Crystal	Space group	System	Functional	Calculated widest gap near the Fermi level [eV]	Calculated gap between filled and empty levels [eV]	Net spin moment of the cell [μB]	Largest spin moment on one atom [μB]
tetragonal NaBH4	P42/nmc	Zn substituting for B, 1 in 8	DD-r²SCANH	5.793	0.000	1	0.132